Relaxed structures from a DFT study of Ti on Si's site near the interface of SiO2 on Si3N4

They can include metastable forms and reference structures, such as a clean host or a free molecule. Learned potentials proposed many of the starting structures, and made any amorphous part.

A periodic cell (H11N81O75Si96Ti), relaxed in HSE06:
264
Lattice="11.3 0 0 0 11.3 0 0.0291 0.0511 25.4063" pbc="T T T"
O 8.465 8.904 0.065
O 6.328 10.175 0.143
O 9.055 5.9 0.336
N 1.828 6.504 0.35
Si 6.918 8.666 0.271
Si 3.234 9.76 0.299
O 10.555 10.622 0.326
N 10.748 7.888 0.449
Si 9.633 2.249 0.679
O 5.024 5.957 0.745
N 4.231 8.418 0.807
O 11.087 2.941 0.9
N 1.701 9.294 0.879
Si 1.142 1.998 1.006
Si 6.142 4.828 1.055
N 3.792 11.176 1.079
Si 3.485 3.868 1.248
N 8.317 3.108 1.288
Si 5.523 10.941 1.279
Si 10.034 6.623 1.403
O 2.553 2.571 1.524
N 6.277 1.071 1.609
N 5.092 3.545 1.679
N 9.27 0.878 1.832
N 6.644 7.997 1.846
Si 10.64 11.149 1.893
N 11.234 5.522 1.995
Si 1.554 6.148 1.961
Si 7.784 1.618 2.079
N 0.695 0.905 2.219
N 2.744 4.97 2.311
N 7.127 5.305 2.405
Si 5.053 8.458 2.379
Si 1.324 9.21 2.576
Si 5.52 2.199 2.694
Si 8.05 3.917 2.789
N 5.218 10.098 2.802
Si 7.41 6.938 2.949
N 9.167 7.11 2.89
H 10.29 9.069 2.942
N 11.001 9.786 2.853
Si 3.764 11.054 2.871
N 1.497 7.559 3.078
N 7.075 2.582 3.4
Si 11.005 4.625 3.444
H 3.612 6.96 3.474
N 2.4 10.206 3.506
N 4.3 1.31 3.602
N 0.909 3.435 3.717
N 9.511 3.859 3.724
N 4.42 7.521 3.687
Si 0.728 1.709 3.821
Si 2.414 4.252 3.825
H 9.745 1.873 4.085
N 10.486 1.296 4.448
Si 9.669 6.716 4.525
N 11.178 6 4.636
N 6.838 7.381 4.576
N 2.436 5.678 4.711
Si 1.358 6.924 4.717
N 1.974 1.152 4.902
N 3.448 3.537 4.985
Si 3.537 1.875 5.095
N 8.449 5.555 5.102
Si 1.907 10.727 5.095
H 7.42 2.474 5.192
Si 5.255 7.215 5.153
Si 9.045 4.02 5.443
N 0.34 10.417 5.666
Si 10.297 0.313 5.773
N 9.277 7.776 5.838
N 8.073 2.713 5.947
Si 3.319 4.997 5.948
Si 7.798 6.847 5.914
N 4.878 5.673 6.012
N 1.873 7.696 6.208
N 3.08 10.143 6.235
N 8.934 10.682 6.264
H 10.865 4.993 6.354
H 5.561 10.671 6.416
N 10.188 4.298 6.641
N 5.075 8.278 6.551
N 4.19 1.536 6.672
Si 3.367 8.524 6.793
Si 9.305 9.084 6.882
Si 4.289 11.133 6.963
N 10.74 0.849 7.314
N 2.292 5.169 7.36
Si 5.803 5.273 7.422
N 7.014 6.554 7.388
Si 0.364 10.638 7.373
Si 7.48 2.489 7.539
N 6.075 3.544 7.64
Si 1.845 6.792 7.735
N 7.704 9.161 7.725
Si 7.991 10.895 7.737
Si 6.338 8.134 7.842
N 6.806 0.869 7.907
N 10.768 9.282 7.941
N 1.64 0.206 8.135
Si 4.69 2.547 8.077
Si 10.267 3.792 8.233
N 0.6 3.155 8.264
N 3.18 7.689 8.321
Si 0.543 1.492 8.406
N 8.939 2.713 8.495
Si 1.971 4.063 8.619
N 4.223 10.845 8.69
N 4.917 5.541 8.841
N 3.28 3.087 8.873
N 0.597 6.95 8.932
Si 5.673 0.369 9.226
N 8.886 11.16 9.178
Si 0.249 8.602 9.291
Si 4.313 7.013 9.434
Si 2.602 10.968 9.425
N 5.633 8.143 9.455
Si 9.418 1.456 9.571
N 10.235 4.858 9.575
H 5.291 4.981 9.597
N 5.105 1.857 9.698
N 1.699 9.547 9.857
N 11.098 1.266 9.964
H 9.385 4.836 10.118
N 1.723 4.833 10.152
Si 0.26 5.739 10.191
N 6.476 10.646 10.288
Si 3.574 2.294 10.405
N 2.417 0.992 10.659
Si 8.061 11.177 10.667
Si 5.884 9.134 10.833
N 10.914 8.677 10.883
N 8.451 1.573 10.968
N 3.88 6.487 11.027
H 8.81 7.032 11.024
Si 2.939 5.019 11.341
Si 0.659 0.857 11.364
Si 1.182 9.208 11.454
N 3.674 3.47 11.706
N 11.18 6.249 11.828
Si 9.981 7.531 11.758
O 7.066 8.738 11.91
N 4.489 9.16 11.904
N 8.716 10.756 12.223
Si 3.776 7.629 12.311
N 0.957 10.674 12.263
N 2.05 8.012 12.388
Si 9.091 1.169 12.48
N 10.795 1.591 12.591
O 2.244 5.415 12.768
Si 1.165 6.614 12.921
O 5.598 4.725 12.96
Si 7.454 9.93 12.991
N 6.102 11.051 13.021
Si 4.519 3.519 13.257
N 9.605 8.148 13.311
Si 4.627 10.231 13.3
H 10.179 8.957 13.522
O 3.279 11.111 13.499
O 5.404 2.224 13.583
O 8.042 1.642 13.652
N 4.655 7.047 13.757
Si 1.717 10.744 13.781
Si 6.516 1.138 13.94
Si 5.997 5.949 13.939
O 7.448 6.731 13.918
Si 0.116 1.877 14.136
O 1.155 3.101 14.231
O 0.846 6.885 14.499
Si 8.411 7.928 14.518
O 0.956 0.576 14.606
O 3.585 3.706 14.616
N 7.576 9.433 14.64
O 1.519 9.429 14.667
N 4.857 9.542 14.885
O 10.243 2.114 15.2
Si 4.519 7.919 15.244
Si 2.233 3.289 15.439
O 6.16 5.156 15.357
Si 1.533 8.025 15.446
O 6.408 0.526 15.453
Si 6.291 10.19 15.614
O 3.049 7.639 15.83
O 9.122 7.757 15.957
O 2.393 1.877 16.276
O 5.625 7.4 16.341
O 1.552 4.384 16.477
Si 6.323 5.974 16.739
Si 10.236 1.98 16.802
O 10.508 5.79 16.833
O 0.813 8.243 16.866
O 8.732 1.597 17.174
Si 9.303 6.787 17.232
O 6.142 9.968 17.224
O 0.067 0.942 17.287
O 7.828 6.098 17.326
Si 1.673 0.886 17.398
Si 0.222 4.671 17.406
O 10.612 3.358 17.516
O 1.959 10.565 17.51
O 5.494 5.161 17.823
Si 1.207 9.232 18.101
O 4.665 2.796 18.363
Si 7.955 1.792 18.564
Si 5.823 10.766 18.603
O 6.825 0.694 18.691
O 7.25 3.249 18.665
O 9.66 7.499 18.658
O 11.089 9.679 18.745
O 4.375 0.168 18.769
O 2.253 1.559 18.758
Si 5.77 3.905 18.784
O 0.573 5.098 18.912
Si 3.822 1.648 19.139
O 2.066 8.343 19.184
Si 9.966 8.832 19.548
O 9.035 1.457 19.709
O 8.548 9.563 19.757
O 6.017 9.807 19.899
O 5.622 4.545 20.255
O 3.813 6.547 20.287
Si 0.711 4.935 20.51
Si 2.471 7.451 20.494
O 3.938 2.139 20.676
O 1.827 3.785 20.711
Si 7.346 9.804 20.83
O 1.298 6.399 20.973
O 10.579 8.735 21.062
Si 8.904 0.96 21.243
Si 4.791 5.583 21.169
O 10.635 4.474 21.287
Si 3.086 3.206 21.537
O 7.606 11.287 21.477
O 10.168 11.331 21.628
O 2.823 8.481 21.7
O 8.834 2.393 22.004
O 5.813 6.465 22.029
O 7.264 8.655 21.965
O 3.877 4.549 22.073
Si 10.799 9.944 22.152
Si 9.993 3.463 22.433
O 1.072 10.262 22.394
O 2.576 2.334 22.772
O 11.16 2.433 22.868
Si 6.847 7.371 22.884
Si 2.168 9.219 22.968
O 8.136 6.451 23.252
O 10.114 9.44 23.522
Si 1.256 2.717 23.603
O 9.348 4.269 23.688
O 1.22 4.352 23.714
O 1.291 8.119 23.796
O 3.802 6.789 23.909
O 3.198 9.859 24.054
Ti 2.485 5.556 24.295
Si 8.372 5.338 24.422
N 6.224 7.811 24.416
H 9.51 1.797 24.724
O 1.38 1.698 24.859
O 6.953 4.767 25.005
O 3.398 4.283 25.093
Si 4.772 7.24 25.12
Si 9.996 9.297 25.121
Si 1.1 8.015 25.404

A periodic cell (H11N81O75Si96Ti, charge -1, net moment 1 μB), relaxed in HSE06:
264
Lattice="11.3 0 0 0 11.3 0 0.0291 0.0511 25.4063" pbc="T T T"
Si 1.079 7.971 0.002
O 8.463 8.923 0.064
O 6.338 10.193 0.146
O 9.064 5.901 0.341
N 1.86 6.565 0.34
Si 6.918 8.677 0.271
Si 3.228 9.78 0.304
O 10.548 10.635 0.336
N 10.744 7.911 0.453
Si 9.644 2.24 0.691
O 5.021 5.991 0.758
N 4.248 8.454 0.806
O 11.097 2.925 0.91
N 1.694 9.331 0.882
Si 1.153 1.978 1.008
Si 6.113 4.843 1.06
N 3.799 11.192 1.087
Si 3.486 3.853 1.152
N 8.33 3.106 1.286
Si 5.527 10.951 1.282
Si 10.054 6.631 1.395
O 2.553 2.56 1.528
N 6.279 1.082 1.617
N 5.087 3.561 1.701
N 9.272 0.877 1.858
Si 1.588 6.155 1.905
N 6.656 8.017 1.854
Si 10.643 11.147 1.904
N 11.251 5.535 1.989
Si 7.786 1.624 2.084
N 0.695 0.903 2.239
N 2.757 4.954 2.264
N 7.129 5.314 2.402
Si 5.06 8.473 2.371
Si 1.331 9.215 2.571
Si 5.52 2.221 2.692
Si 8.056 3.927 2.774
N 5.227 10.11 2.811
Si 7.419 6.944 2.938
N 9.176 7.108 2.893
H 10.3 9.062 2.936
N 11.005 9.788 2.87
Si 3.772 11.063 2.872
N 1.508 7.567 3.072
N 7.082 2.595 3.404
Si 11.023 4.634 3.425
H 3.62 6.971 3.459
N 2.407 10.214 3.512
N 4.309 1.314 3.61
N 0.922 3.443 3.717
N 9.521 3.872 3.711
N 4.427 7.532 3.681
Si 0.735 1.723 3.821
Si 2.439 4.255 3.774
H 9.741 1.849 4.059
N 10.494 1.322 4.468
Si 9.68 6.713 4.521
N 11.188 6 4.639
N 6.847 7.378 4.578
N 2.45 5.677 4.682
Si 1.369 6.923 4.688
N 1.975 1.161 4.915
N 3.459 3.541 4.968
Si 3.541 1.882 5.086
N 8.464 5.551 5.118
Si 5.261 7.218 5.14
Si 1.911 10.736 5.088
H 7.425 2.483 5.179
Si 9.06 4.013 5.424
N 0.344 10.425 5.673
Si 10.304 0.322 5.774
N 9.282 7.778 5.839
N 8.077 2.715 5.941
Si 3.32 4.995 5.921
Si 7.804 6.844 5.911
N 4.878 5.679 6.01
N 1.885 7.689 6.195
N 3.078 10.147 6.242
H 10.901 4.954 6.323
N 8.94 10.688 6.266
H 5.561 10.676 6.423
N 5.08 8.281 6.546
N 10.214 4.27 6.622
N 4.19 1.542 6.676
Si 3.37 8.524 6.781
Si 9.308 9.085 6.875
Si 4.286 11.139 6.962
N 10.74 0.85 7.325
N 2.296 5.166 7.347
Si 5.803 5.278 7.413
N 7.017 6.556 7.389
Si 0.368 10.641 7.373
Si 7.485 2.494 7.528
N 6.079 3.548 7.641
Si 1.852 6.79 7.717
N 7.707 9.165 7.726
Si 7.995 10.897 7.733
Si 6.34 8.137 7.831
N 6.812 0.873 7.909
N 10.772 9.286 7.944
N 1.643 0.208 8.143
Si 4.694 2.55 8.072
Si 10.275 3.79 8.218
N 0.609 3.155 8.273
N 3.182 7.69 8.316
Si 0.548 1.493 8.409
N 8.942 2.718 8.493
Si 1.98 4.067 8.61
N 4.226 10.85 8.694
N 4.92 5.543 8.838
N 3.286 3.092 8.876
N 0.607 6.953 8.926
Si 5.677 0.374 9.222
N 8.888 11.162 9.179
Si 0.256 8.602 9.285
Si 4.315 7.016 9.425
Si 2.608 10.969 9.425
N 5.635 8.146 9.451
Si 9.422 1.459 9.564
N 10.242 4.861 9.562
H 5.3 4.987 9.593
N 5.11 1.861 9.7
N 1.706 9.547 9.859
N 11.1 1.268 9.968
N 1.729 4.836 10.146
H 9.384 4.853 10.091
Si 0.266 5.742 10.179
N 6.478 10.651 10.29
Si 3.578 2.295 10.403
N 2.421 0.993 10.664
Si 8.064 11.181 10.665
Si 5.887 9.136 10.827
N 10.918 8.675 10.881
N 8.456 1.576 10.966
N 3.885 6.488 11.024
H 8.814 7.031 11.022
Si 2.943 5.02 11.335
Si 0.663 0.859 11.364
Si 1.185 9.208 11.451
N 3.671 3.469 11.709
N 11.184 6.248 11.823
Si 9.986 7.53 11.754
O 7.067 8.739 11.909
N 4.493 9.158 11.903
N 8.716 10.759 12.225
Si 3.78 7.628 12.307
N 0.956 10.672 12.264
N 2.053 8.013 12.388
Si 9.092 1.172 12.478
N 10.797 1.591 12.595
O 2.248 5.415 12.765
Si 1.168 6.613 12.917
O 5.592 4.719 12.97
Si 7.455 9.93 12.99
N 6.103 11.051 13.022
Si 4.508 3.515 13.263
N 9.604 8.144 13.309
Si 4.629 10.228 13.298
H 10.18 8.951 13.522
O 3.281 11.106 13.498
O 8.037 1.648 13.646
O 5.396 2.221 13.59
N 4.655 7.046 13.758
Si 1.719 10.741 13.78
Si 6.514 1.138 13.939
Si 5.995 5.946 13.944
O 7.447 6.726 13.917
Si 0.111 1.872 14.143
O 1.135 3.108 14.255
O 0.847 6.885 14.496
Si 8.41 7.924 14.518
O 0.966 0.577 14.604
O 3.573 3.697 14.622
N 7.575 9.43 14.64
O 1.517 9.428 14.667
N 4.858 9.54 14.883
O 10.23 2.081 15.201
Si 4.519 7.918 15.244
O 6.158 5.155 15.363
Si 1.531 8.024 15.447
O 6.41 0.524 15.451
Si 2.223 3.288 15.458
Si 6.29 10.188 15.618
O 3.049 7.638 15.827
O 9.119 7.748 15.957
O 2.378 1.875 16.291
O 5.624 7.398 16.34
O 1.555 4.39 16.496
Si 6.317 5.971 16.748
Si 10.225 1.97 16.806
O 10.506 5.789 16.843
O 0.811 8.239 16.866
O 8.717 1.607 17.176
Si 9.301 6.785 17.242
O 6.131 9.968 17.225
O 0.054 0.932 17.295
O 7.823 6.097 17.33
Si 1.662 0.878 17.415
Si 0.218 4.668 17.424
O 10.61 3.353 17.499
O 1.95 10.557 17.518
O 5.48 5.161 17.826
Si 1.203 9.22 18.113
O 4.64 2.796 18.369
Si 7.937 1.8 18.569
Si 5.812 10.765 18.61
O 6.81 0.697 18.679
O 7.224 3.254 18.665
O 9.655 7.497 18.663
O 11.082 9.67 18.744
O 4.364 0.168 18.775
O 2.239 1.55 18.773
Si 5.743 3.907 18.799
O 0.55 5.077 18.934
Si 3.808 1.647 19.159
O 2.059 8.325 19.186
Si 9.962 8.829 19.564
O 9.015 1.465 19.708
O 8.538 9.553 19.757
O 6.013 9.804 19.899
O 5.59 4.544 20.263
O 3.795 6.542 20.329
Si 0.705 4.922 20.538
Si 2.453 7.451 20.523
O 3.933 2.133 20.691
O 1.839 3.788 20.714
Si 7.34 9.794 20.839
O 1.27 6.401 20.975
O 10.578 8.736 21.07
Si 8.891 0.962 21.246
Si 4.774 5.574 21.209
O 10.638 4.445 21.313
O 7.593 11.285 21.471
Si 3.069 3.185 21.572
O 10.153 11.324 21.591
O 2.794 8.51 21.697
O 8.817 2.39 22.009
O 5.833 6.445 22.029
O 7.259 8.642 21.964
O 3.87 4.525 22.102
Si 10.8 9.959 22.157
O 1.069 10.298 22.375
Si 10 3.432 22.468
O 2.53 2.282 22.762
O 11.134 2.354 22.868
Si 6.846 7.36 22.905
Si 2.155 9.249 22.98
O 8.142 6.441 23.259
O 10.095 9.481 23.521
Si 1.225 2.663 23.634
O 9.335 4.245 23.707
O 1.134 4.258 23.795
O 1.239 8.191 23.796
O 3.823 6.866 23.877
O 3.19 9.896 24.056
Ti 2.496 5.524 24.175
Si 8.371 5.331 24.438
N 6.234 7.814 24.428
H 9.513 1.773 24.743
O 1.354 1.614 24.873
O 3.51 4.157 25.006
O 6.95 4.773 25.022
Si 4.747 7.254 25.109
Si 9.996 9.31 25.124

A periodic cell (H11N81O75Si96Ti, charge -2), relaxed in HSE06:
264
Lattice="11.3 0 0 0 11.3 0 0.0291 0.0511 25.4063" pbc="T T T"
O 8.485 8.898 0.064
O 6.353 10.173 0.127
O 9.065 5.92 0.336
N 1.851 6.505 0.338
Si 6.937 8.662 0.27
Si 3.255 9.764 0.289
O 10.566 10.623 0.327
N 10.772 7.886 0.445
Si 9.658 2.255 0.683
O 5.04 5.962 0.746
N 4.253 8.424 0.801
O 11.114 2.949 0.887
N 1.721 9.299 0.865
Si 1.16 1.996 1.004
Si 6.16 4.836 1.064
N 3.821 11.181 1.053
Si 3.506 3.872 1.232
N 8.347 3.119 1.283
Si 5.55 10.947 1.263
Si 10.056 6.626 1.41
O 2.58 2.568 1.488
N 6.307 1.08 1.581
N 5.113 3.549 1.664
N 9.293 0.885 1.832
N 6.667 7.997 1.842
Si 10.661 11.154 1.899
N 11.259 5.523 1.982
Si 1.578 6.153 1.957
Si 7.808 1.629 2.073
N 0.714 0.909 2.214
N 2.762 4.967 2.289
N 7.151 5.31 2.405
Si 5.079 8.465 2.381
Si 1.353 9.215 2.571
Si 5.543 2.202 2.676
Si 8.08 3.924 2.794
N 11.028 9.786 2.844
N 5.247 10.109 2.78
N 9.196 7.112 2.888
Si 3.789 11.065 2.854
Si 7.439 6.944 2.957
H 10.317 9.075 2.967
N 1.528 7.563 3.065
N 7.094 2.588 3.384
Si 11.037 4.628 3.44
H 3.644 6.974 3.49
N 2.427 10.219 3.479
N 4.325 1.318 3.565
N 0.941 3.435 3.696
N 9.543 3.864 3.713
N 4.459 7.533 3.687
Si 0.757 1.71 3.832
Si 2.445 4.256 3.814
H 9.777 1.87 4.147
N 10.528 1.283 4.468
Si 9.706 6.713 4.532
N 11.217 6 4.617
N 6.878 7.39 4.571
N 2.477 5.683 4.687
Si 1.399 6.928 4.72
N 2.021 1.157 4.873
N 3.493 3.546 4.952
Si 3.579 1.884 5.078
N 8.483 5.554 5.098
Si 1.953 10.733 5.094
H 7.479 2.454 5.196
Si 5.295 7.232 5.165
Si 9.091 4.021 5.45
N 0.403 10.424 5.677
Si 10.366 0.315 5.824
N 9.325 7.773 5.832
N 8.151 2.689 5.929
Si 3.359 5.003 5.937
Si 7.84 6.857 5.918
N 4.915 5.688 5.994
H 5.639 10.723 6.104
N 1.918 7.692 6.197
N 3.143 10.138 6.183
N 9.009 10.662 6.273
H 10.916 4.986 6.384
N 5.127 8.3 6.545
N 4.27 1.533 6.607
N 10.236 4.283 6.64
Si 3.413 8.536 6.8
Si 4.429 11.112 6.829
Si 9.381 9.073 6.901
N 2.33 5.145 7.333
N 10.807 0.826 7.362
Si 5.854 5.266 7.403
N 7.049 6.561 7.377
Si 0.44 10.634 7.404
Si 7.544 2.461 7.527
N 6.144 3.548 7.55
Si 1.887 6.768 7.727
N 7.768 9.146 7.729
N 6.88 0.828 7.821
Si 8.079 10.885 7.755
Si 6.384 8.145 7.857
N 10.841 9.259 7.927
Si 4.759 2.552 8.023
N 1.698 0.186 8.186
N 0.663 3.11 8.229
Si 10.328 3.734 8.231
N 3.231 7.659 8.295
Si 0.578 1.452 8.536
N 8.982 2.681 8.497
N 4.375 10.748 8.509
Si 2.026 4.017 8.603
N 3.359 3.07 8.845
N 4.969 5.523 8.821
N 0.63 6.93 8.897
Si 5.726 0.345 9.141
N 8.922 11.15 9.221
Si 0.331 8.591 9.293
Si 4.35 6.986 9.429
Si 2.763 10.906 9.402
N 10.266 4.842 9.538
N 5.66 8.122 9.457
N 5.278 1.889 9.572
H 5.289 4.92 9.568
Si 9.447 1.461 9.656
N 1.775 9.497 9.853
N 11.105 1.348 10.066
H 9.457 4.737 10.131
N 1.756 4.829 10.104
Si 0.287 5.724 10.156
N 6.464 10.632 10.268
Si 3.733 2.196 10.361
N 2.941 0.758 10.583
Si 8.032 11.175 10.678
N 10.925 8.688 10.845
Si 5.847 9.14 10.832
N 8.346 1.574 10.961
N 3.886 6.469 11.008
H 8.818 7.05 10.963
Si 2.951 4.978 11.306
Si 1.159 9.319 11.457
N 3.726 3.455 11.645
Si 0.654 1.307 11.675
Si 9.988 7.547 11.704
N 11.178 6.249 11.781
O 6.999 8.728 11.932
N 4.443 9.144 11.891
Si 3.73 7.617 12.284
N 0.84 10.737 12.274
N 8.582 10.787 12.273
N 2.028 8.035 12.391
Si 8.861 1.218 12.545
N 10.442 1.683 12.742
O 2.238 5.418 12.72
Si 1.154 6.622 12.879
O 5.57 4.657 13.015
Si 7.337 9.938 13.002
N 5.975 11.034 13.048
Si 4.411 3.502 13.258
N 9.568 8.153 13.263
Si 4.499 10.216 13.294
H 10.1 9.001 13.441
O 3.178 11.085 13.577
O 7.785 1.705 13.682
O 5.166 2.162 13.688
N 4.62 7.012 13.746
Si 1.577 10.814 13.77
Si 5.959 5.919 13.939
O 7.415 6.698 13.906
Si 6.32 1.115 13.987
Si 11.29 1.948 14.142
O 0.966 3.226 14.361
O 0.787 6.882 14.459
Si 8.374 7.919 14.466
O 3.46 3.764 14.606
N 7.499 9.401 14.643
O 0.836 0.638 14.652
O 1.377 9.481 14.687
N 4.776 9.504 14.886
Si 4.439 7.886 15.22
O 10.168 2.175 15.301
O 6.131 5.161 15.383
Si 1.446 8.052 15.39
O 6.281 0.479 15.499
Si 2.133 3.334 15.459
Si 6.204 10.139 15.612
O 2.957 7.635 15.782
O 9.09 7.731 15.914
O 2.338 1.914 16.294
O 5.512 7.386 16.369
O 1.527 4.414 16.579
Si 6.26 5.99 16.75
Si 10.208 1.994 16.868
O 10.425 5.758 16.865
O 0.765 8.225 16.857
O 8.706 1.584 17.242
Si 9.246 6.798 17.213
O 6.097 9.926 17.243
O 0.025 0.937 17.356
Si 1.632 0.889 17.38
O 7.756 6.152 17.358
Si 0.171 4.676 17.456
O 1.933 10.563 17.497
O 10.597 3.345 17.65
O 5.458 5.152 17.846
Si 1.18 9.226 18.064
O 4.643 2.774 18.363
Si 7.916 1.776 18.607
O 9.612 7.529 18.638
Si 5.794 10.739 18.607
O 6.795 0.668 18.733
O 7.213 3.235 18.711
O 11.078 9.685 18.746
O 4.35 0.145 18.799
O 2.228 1.532 18.761
Si 5.734 3.892 18.79
O 0.511 5.172 18.955
Si 3.79 1.63 19.133
O 2.034 8.336 19.174
Si 9.947 8.846 19.532
O 8.987 1.461 19.767
O 8.539 9.596 19.769
O 5.998 9.79 19.921
O 5.578 4.528 20.267
O 3.798 6.557 20.288
Si 0.683 4.96 20.533
Si 2.452 7.463 20.485
O 3.906 2.147 20.669
O 1.794 3.797 20.714
Si 7.331 9.803 20.839
O 1.297 6.41 21.017
O 10.559 8.738 21.054
Si 4.768 5.587 21.169
Si 8.876 0.953 21.289
O 10.615 4.486 21.323
Si 3.059 3.215 21.526
O 7.582 11.274 21.526
O 2.824 8.499 21.683
O 10.147 11.33 21.662
O 5.808 6.454 22.027
O 7.27 8.637 21.961
O 8.819 2.384 22.062
O 3.839 4.564 22.078
Si 10.791 9.937 22.15
O 1.065 10.26 22.389
Si 9.987 3.458 22.458
O 2.569 2.339 22.768
O 11.163 2.43 22.87
Si 6.85 7.356 22.88
Si 2.172 9.225 22.958
O 8.139 6.432 23.242
O 10.126 9.424 23.526
Si 1.255 2.714 23.612
O 1.221 4.345 23.738
O 9.362 4.266 23.72
O 1.306 8.119 23.788
O 3.819 6.797 23.905
O 3.209 9.863 24.039
Ti 2.502 5.558 24.285
Si 8.382 5.342 24.434
N 6.241 7.804 24.413
H 9.533 1.796 24.731
O 1.383 1.681 24.854
O 6.963 4.772 25.009
O 3.428 4.293 25.075
Si 4.787 7.242 25.121
Si 10.016 9.295 25.128
Si 1.121 8.017 25.399
